Calculated properties

PBE run on N-phase NaNbO3, uniaxial strain ∥ [0001]: -1.5% (remark: doubtful) finished: hole mass (harmonic mean over directions) = 3.107 m_e
r²SCAN+rVV10 run on MnNbBr6 [P-31m] finished: largest spin moment on one atom = 4.361 μB
PET-OMat-S (machine-learned potential) run on YSc2In3N6 [C2] finished: shear modulus (Hill average) = 94.77 GPa, Young's modulus (Hill average) = 238.3 GPa, Poisson's ratio (Hill average) = 0.257, longitudinal speed of sound in a polycrystal = 6.656 km/s, transverse speed of sound in a polycrystal = 3.805 km/s, elastic Debye temperature = 537.6 K
PBE run on MnNi3 [P4/mmm], uniaxial strain ∥ [001]: -0.8% finished: largest spin moment on one atom = 2.908 μB, energy relative to the unstrained cell = 0.298 meV/atom, uniaxial stress, positive in tension = -1.079 GPa [observed: unstrained MnNi3 (Cu3Au type, ordered, Pm-3m): ordered moment = 3.18 μB (for Mn, 298 K, neutron diffraction)]
PBEsol run on Sr2CaMoO6 [Fm-3m], under 6 GPa (remark: doubtful) finished: hole mass (harmonic mean over directions) = 1.478 m_e
PW91 run on Si2CGe [Pm], under 1.5 GPa finished: density of states within about 0.2 eV of the Fermi level = 0.063 states/eV per atom
GFN1-xTB (tight binding) run on Ti2AlS4 [Fd-3m], at 9 GPa finished: volume = 15.8 Å³ per atom
PBE run on wurtzite GaAs, under 1 GPa finished: change in volume = -1.532 %